DFT results

compound  space group  case  theory  remark  result
hafnium cobalt germanide (Hf<sub>4</sub>Co<sub>7</sub>Ge<sub>6</sub>)  #229  substitutional Cd impurity at the Ge site (CdGe), 1 out of 12  DFT-PBEsol  -  density of electronic states g(E) within roughly 0.4 eV on either side of the Fermi level 0.454 states/eV per atom
lithium osmium oxide (Li<sub>3</sub>OsO<sub>4</sub>)  #12  -  r²SCAN-L  not the ground state  density of electronic states g(E) within roughly 0.2 eV on either side of the Fermi level 0.296 states/eV per atom; spin polarisation of the electronic states near the Fermi level 70.25 %; maximum local spin moment 1.541 μB
calcium aluminum silicide (CaAlSi)  #109  -  DFT-PBEsol  -  B<sub>0</sub> 64 GPa
(100)-oriented intermetallic AgCu<sub>2</sub>Al surface  #59  slab thickness = 8.6 Å  PET-OMat-S (machine-learned potential)  -  surface formation energy 1.16 J/m^2
scandium aluminum nitride (Sc<sub>2</sub>AlN)  #194  -  DFT-PBEsol  -  C<sub>33</sub> 230.0 GPa; C<sub>44</sub> 74.76 GPa; Voigt-Reuss-Hill Poisson ratio ν<sub>VRH</sub> 0.215
indium gallium telluride (In<sub>2</sub>GaTe<sub>3</sub>)  #12  -  SCAN  doubtful: it includes the strain energy of another functional's geometry  enthalpy of formation -0.26 eV atom⁻¹
Ag2Cu3  P4/nmm  (100) surface, 11.5 Å film  DFT-HSE06  doubtful: it includes the strain energy of another functional's geometry  surface formation energy 1.13 J/m^2
Bi1 Sb1 Sc2  #57  -  MACE-MPA-0 (machine-learned potential)  -  enthalpy of formation -0.80 eV atom⁻¹
Ge6SSe3Te2  P1  neutral S interstitial, 36-atom cell  DFT-HSE06  -  computed largest gap near E<sub>F</sub> 0.530 eV; computed occupied-unoccupied gap 0.530 eV
strontium silver arsenide (SrAg<sub>6</sub>As<sub>2</sub>)  #123  substitutional In impurity at the Ag site (InAg) (site 1 of 3), 1 out of 24  DFT-r2SCAN  -  cell parameter a 4.266 angstrom; unit-cell edge length c 9.947 angstrom; average of the 12 shortest interatomic distances from the doping site 2.954 angstrom; relative variation of the volume per atom 0.292 %
S1 Se1 Sn1 Zn1  -  substitutional Ga impurity at the Zn site (GaZn) in a sheet, 1 out of 9  AM05  doubtful  work function φ 3.84 eV
(100)-oriented intermetallic Pd<sub>6</sub>CuZn<sub>2</sub> surface  #69  slab thickness = 8.0 Å  vdW-DF-cx  doubtful: it includes the strain energy of another functional's geometry  surface formation energy 2.03 J/m^2
S4 Se2 Sn2 V1  #12  two-dimensional structure, 2-layer stack  rev-vdW-DF2  -  work function φ 5.95 eV
titanium tantalum aluminum carbide (TiTaAlC)  #187  neutral Ta-on-Al antisite (TaAl) (next to 6 Al and 6 Ta), cell size N<sub>atoms</sub> = 32  DFT-PBEsol  -  density of electronic states g(E) within roughly 0.4 eV on either side of the Fermi level 0.416 states/eV per atom
Hf3Ir5B2  P4/mbm  -  DFT-r2SCAN  -  density of electronic states g(E) within roughly 0.4 eV on either side of the Fermi level 0.279 states/eV per atom
yttrium aluminum nitride (YAlN<sub>2</sub>)  #33  (010) face, slab thickness = 3.5 Å  r²SCAN+D3(BJ)-ATM  -  computed min. direct gap 1.992 eV
intermetallic RuAl<sub>2</sub>  #139  substitutional Mg impurity at the Ru site (MgRu), 1 out of 9  DFT-r2SCAN  -  substitutional energy 3.00 eV
RhPd2In4  I4/mmm  neutral Rh vacancy, 28-atom cell  DFT-HSE06  -  density of electronic states g(E) within roughly 0.4 eV on either side of the Fermi level 0.349 states/eV per atom
intermetallic Sc<sub>3</sub>HfCu<sub>2</sub>  #99  -  DFT-r2SCAN  -  computed bandgap 0.00 eV
intermetallic HfFeCoGa  #216  substitutional Ni impurity at the Co site (NiCo), 1 out of 8  DFT-PBEsol  -  density of electronic states g(E) within roughly 0.4 eV on either side of the Fermi level 0.539 states/eV per atom
intermetallic Sr<sub>3</sub>Ca<sub>4</sub>Zn  #123  -  DFT-PBEsol  -  minimum optical phonon frequency ω<sub>min</sub> at the Γ point (imaginary modes negative) 35.81 cm^-1
Hf4TaSe10  C2/m  -  rVV10  -  density of electronic states g(E) within roughly 0.4 eV on either side of the Fermi level 0.291 states/eV per atom
scandium copper zinc silicide (Sc<sub>3</sub>CuZn<sub>3</sub>Si<sub>2</sub>)  #189  -  PET-OMat-S (machine-learned potential)  -  enthalpy of formation -0.57 eV atom⁻¹
(110)-oriented Cu2 Ge1 Hg1 Se2 Te2 surface  #42  slab thickness = 11.9 Å  DFT-HSE06  -  computed bandgap 0.35 eV